Simulation summary

crystal; symmetry; theory; remark; result
Cd3MgO4; Cmmm; HSE06+SOC; -; n_i(900 K) 2.1e+16 cm^-3
HoInMg; P-62m; r²SCAN+SOC; The undoped crystal's own electrons and holes change the coefficient by 10 μV/K or more up to 10²⁰ per cm³ at 300 K, up to 10²¹ at 600 K and up to 10²¹ at 900 K, and the second set's often at heavier doping and lower temperature too. Those values, of which some even have their sign reversed, hang on the overlap, and on giving electrons and holes the same relaxation time. r2SCAN can close a real gap. In the DFT code and without spin-orbit coupling, HSE06 gives these bands no gap; "n_i(300 K) 3.6e+20 cm^-3; n_i(600 K) 4e+20 cm^-3; n_i(900 K) 4.9e+20 cm^-3"
GaIrLi2; F-43m; r²SCAN+SOC; The undoped crystal's own electrons and holes change the coefficient by 10 μV/K or more up to 10²¹ per cm³ at 300 K, up to 10²¹ at 600 K and up to 10²¹ at 900 K, and the second set's often at heavier doping and lower temperature too. Those values, of which some even have their sign reversed, hang on the overlap, and on giving electrons and holes the same relaxation time. HSE06 gives these bands no gap; "n_i(300 K) 8.7e+21 cm^-3; n_i(600 K) 8.7e+21 cm^-3; n_i(900 K) 8.8e+21 cm^-3"
orthorhombic CdP2; -; r²SCAN+SOC; -; n_i(900 K) 9.2e+15 cm^-3
HgS; P63/m; HSE06+SOC; -; "n_i(600 K) 1.8e+16 cm^-3; n_i(900 K) 3.1e+17 cm^-3"
AuGe2S2; C2/m; HSE06+SOC; -; "n_i(300 K) 1.1e+21 cm^-3; n_i(600 K) 1.1e+21 cm^-3; n_i(900 K) 1.1e+21 cm^-3"
Cu2S2TeZr; C2/m; r²SCAN+SOC; The undoped crystal's own electrons and holes change the coefficient by 10 μV/K or more up to 10¹⁹ per cm³ at 600 K and up to 10¹⁹ at 900 K, and the second set's often at heavier doping and lower temperature too. Those values hang on the gap, and on giving electrons and holes the same relaxation time. r2SCAN usually makes a gap too narrow. HSE06 gives these bands a gap of 0.65 eV; "n_i(300 K) 1.2e+17 cm^-3; n_i(600 K) 4e+18 cm^-3; n_i(900 K) 1.7e+19 cm^-3"
AgCuTe3Ti; C2/m; r²SCAN+SOC; The undoped crystal's own electrons and holes change the coefficient by 10 μV/K or more up to 10¹⁹ per cm³ at 300 K, up to 10²⁰ at 600 K and up to 10²⁰ at 900 K, and the second set's often at heavier doping and lower temperature too. Those values hang on the gap, and on giving electrons and holes the same relaxation time. r2SCAN usually makes a gap too narrow. HSE06 gives these bands a gap of 0.46 eV; "n_i(300 K) 7.1e+18 cm^-3; n_i(600 K) 5.6e+19 cm^-3; n_i(900 K) 1.5e+20 cm^-3"
AlGaSrTe4; P4/nbm; r²SCAN+SOC; The undoped crystal's own electrons and holes change the coefficient by 10 μV/K or more up to 10¹⁸ per cm³ at 900 K, and the second set's often at heavier doping and lower temperature too. Those values hang on the gap, and on giving electrons and holes the same relaxation time. r2SCAN usually makes a gap too narrow. HSE06 gives these bands a gap of 1.33 eV; "n_i(600 K) 1.6e+15 cm^-3; n_i(900 K) 9e+16 cm^-3"
CuMgP; Pnma; HSE06+SOC; -; "n_i(300 K) 1.1e+15 cm^-3; n_i(600 K) 3.5e+17 cm^-3; n_i(900 K) 3.2e+18 cm^-3"
As2BaCa; P-6m2; HSE06+SOC; -; "n_i(300 K) 1.8e+15 cm^-3; n_i(600 K) 3.8e+17 cm^-3; n_i(900 K) 3.2e+18 cm^-3"
ZnWN2; P63/mmc; HSE06+SOC; -; "n_i(600 K) 7.4e+15 cm^-3; n_i(900 K) 2.9e+17 cm^-3"
AgS3Ta; Cmcm; HSE06+SOC; -; "n_i(300 K) 3.4e+15 cm^-3; n_i(600 K) 5.4e+17 cm^-3; n_i(900 K) 3.9e+18 cm^-3"
Se2W; P-6m2; HSE06+SOC; -; n_i(900 K) 1.9e+16 cm^-3
CaIr2P2; P3221; HSE06+SOC; -; "n_i(300 K) 1.1e+15 cm^-3; n_i(600 K) 1e+18 cm^-3; n_i(900 K) 1.4e+19 cm^-3"
NbCoSi; Pnma; r²SCAN+SOC; The undoped crystal's own electrons and holes change the coefficient by 10 μV/K or more up to 10²¹ per cm³ at 300 K, up to 10²¹ at 600 K and up to 10²¹ at 900 K, and the second set's often at heavier doping and lower temperature too. Those values, of which some even have their sign reversed, hang on the overlap, and on giving electrons and holes the same relaxation time; "n_i(300 K) 7.5e+20 cm^-3; n_i(600 K) 9.7e+20 cm^-3; n_i(900 K) 1.4e+21 cm^-3"
enargite-type Cu3S4Sb; -; HSE06+SOC; -; "n_i(300 K) 5.5e+14 cm^-3; n_i(600 K) 2.1e+17 cm^-3; n_i(900 K) 2.8e+18 cm^-3"
AgAlSeTe; Cc; r²SCAN+SOC; -; n_i(900 K) 1.2e+15 cm^-3
Lu3BiO3; C2/m; HSE06+SOC; -; "n_i(300 K) 8.6e+15 cm^-3; n_i(600 K) 2.3e+18 cm^-3; n_i(900 K) 1.8e+19 cm^-3"
GeTe4Zn2; I-42m; r²SCAN+SOC; The undoped crystal's own electrons and holes change the coefficient by 10 μV/K or more up to 10¹⁸ per cm³ at 600 K and up to 10¹⁹ at 900 K, and the second set's often at heavier doping and lower temperature too. Those values hang on the gap, and on giving electrons and holes the same relaxation time. r2SCAN usually makes a gap too narrow. HSE06 gives these bands a gap of 0.88 eV; "n_i(300 K) 8e+14 cm^-3; n_i(600 K) 3.2e+17 cm^-3; n_i(900 K) 3.5e+18 cm^-3"
spinel N4Sn3; -; r²SCAN+SOC; The undoped crystal's own electrons and holes change the coefficient by 10 μV/K or more up to 10¹⁹ per cm³ at 900 K, and the second set's often at heavier doping and lower temperature too. Those values, of which some even have their sign reversed, hang on the gap, and on giving electrons and holes the same relaxation time. r2SCAN usually makes a gap too narrow. HSE06 gives these bands a gap of 1.64 eV; "n_i(600 K) 1.4e+16 cm^-3; n_i(900 K) 4.8e+17 cm^-3"
TlI-type SSn; -; r²SCAN+SOC; The undoped crystal's own electrons and holes change the coefficient by 10 μV/K or more up to 10¹⁸ per cm³ at 600 K and up to 10¹⁹ at 900 K, and the second set's often at heavier doping and lower temperature too. Those values hang on the gap, and on giving electrons and holes the same relaxation time. r2SCAN usually makes a gap too narrow. HSE06 gives these bands a gap of 0.55 eV; "n_i(300 K) 1.2e+16 cm^-3; n_i(600 K) 7.2e+17 cm^-3; n_i(900 K) 4e+18 cm^-3"
B4Ir4Y; P42/n; HSE06+SOC; -; "n_i(300 K) 3.4e+21 cm^-3; n_i(600 K) 3.4e+21 cm^-3; n_i(900 K) 3.4e+21 cm^-3"
Ag2CdSiTeS3; Cm; r²SCAN+SOC; The undoped crystal's own electrons and holes change the coefficient by 10 μV/K or more up to 10¹⁸ per cm³ at 900 K, and the second set's often at heavier doping and lower temperature too. Those values hang on the gap, and on giving electrons and holes the same relaxation time. r2SCAN usually makes a gap too narrow. HSE06 gives these bands a gap of 1.49 eV; "n_i(600 K) 3.4e+15 cm^-3; n_i(900 K) 1.4e+17 cm^-3"
BeCu2Se4Si; I-42m; r²SCAN+SOC; The undoped crystal's own electrons and holes change the coefficient by 10 μV/K or more up to 10¹⁸ per cm³ at 900 K, and the second set's often at heavier doping and lower temperature too. Those values hang on the gap, and on giving electrons and holes the same relaxation time. r2SCAN usually makes a gap too narrow. HSE06 gives these bands a gap of 1.63 eV; "n_i(600 K) 5.7e+15 cm^-3; n_i(900 K) 3e+17 cm^-3"
AlCoMnTa; F-43m; HSE06+SOC; -; n_i(900 K) 1e+17 cm^-3
FeSi2; Cmce; HSE06+SOC; -; n_i(900 K) 2.3e+16 cm^-3
Ga2Te3; Cc; HSE06+SOC; -; "n_i(600 K) 4.9e+14 cm^-3; n_i(900 K) 5e+16 cm^-3"
Cd3O5Si; P4/nmm; r²SCAN+SOC; -; n_i(900 K) 7.9e+15 cm^-3
Cu3KTe2; C2/m; r²SCAN+SOC; The undoped crystal's own electrons and holes change the coefficient by 10 μV/K or more up to 10¹⁸ per cm³ at 900 K, and the second set's often at heavier doping and lower temperature too. Those values hang on the gap, and on giving electrons and holes the same relaxation time. r2SCAN usually makes a gap too narrow. HSE06 gives these bands a gap of 1.28 eV; "n_i(600 K) 1.2e+16 cm^-3; n_i(900 K) 4.2e+17 cm^-3"
AgErSi; P-62m; HSE06 hybrid DFT; -; "n_i(300 K) 2.2e+20 cm^-3; n_i(600 K) 2.7e+20 cm^-3; n_i(900 K) 3.4e+20 cm^-3"
iridarsenite (IrAs2); P21/c; r²SCAN+SOC; The undoped crystal's own electrons and holes change the coefficient by 10 μV/K or more up to 10¹⁸ per cm³ at 900 K, and the second set's often at heavier doping and lower temperature too. Those values hang on the gap, and on giving electrons and holes the same relaxation time. r2SCAN usually makes a gap too narrow. HSE06 gives these bands a gap of 1.28 eV; "n_i(600 K) 2.3e+16 cm^-3; n_i(900 K) 9.8e+17 cm^-3"